Calculated properties

Q³ α-cristobalite SiO2(101) surface (4.9 SiOH nm⁻²), band of the symmetric Hf-C stretch of CH bonded to two C and Hf (mixed with the skeletal bend at N bonded to two C and Hf; skeletal bend at HfH bonded to five C, N and O; 2 modes per cell) at the reacting site after the step O-Hf(C5H5)(NMe2)2* → O-HfH(C5H5)(NMe2)* + MeN=CH2 (earlier: HfCp(NMe2)3 binds at O-H and loses NMe2 as HNMe2), A_cell = 1.6 nm² by DFT-PBEsol (remark: not checked against measurements; the product may have lower forms; less sure, as it couples to atoms that were held) → integrated IR absorption intensity per cell, polarised along the surface normal 0.7 km/mol
bare Si(100), with buckled dimers (p(2×2)), band of the Si-Cl stretch of Cl bonded to Si (mixed with the motion of the slab's own bonds; one mode per cell) at the reacting site after the step MoO2Cl2 → MoO2Cl* + Cl*, 1.2 nm² cell by rev-vdW-DF2 (remark: not checked against measurements; the product may have lower forms) → integrated IR absorption intensity per cell, polarised along the surface normal 11 km/mol